Simulation summary

NiAs-type BiPt [P63/mmc] / GGA-PBEsol / C13 87.20 GPa / C33 232.7 GPa / C44 34.49 GPa / Poisson's ratio (Voigt–Reuss–Hill average) 0.373 / vL (polycrystal) 3.369 km s⁻¹ / polycrystalline shear wave velocity 1.518 km s⁻¹
MgIn2SiO6 [R-3] / GGA-PBEsol / C13 58.68 GPa / C33 270.4 GPa / C44 79.45 GPa / Poisson's ratio (Voigt–Reuss–Hill average) 0.248 / vL (polycrystal) 6.725 km s⁻¹ / polycrystalline shear wave velocity 3.894 km s⁻¹
CrIn2O6 [I-42m] / r²SCAN / C13 113.4 GPa / C33 239.0 GPa / C44 35.70 GPa / Poisson's ratio (Voigt–Reuss–Hill average) 0.357 / vL (polycrystal) 6.228 km s⁻¹ / polycrystalline shear wave velocity 2.935 km s⁻¹
BaPdAuGa [R3m] / HSE06 / C13 32.29 GPa / C33 77.20 GPa / C44 13.88 GPa / Poisson's ratio (Voigt–Reuss–Hill average) 0.341 / vL (polycrystal) 3.107 km s⁻¹ / polycrystalline shear wave velocity 1.526 km s⁻¹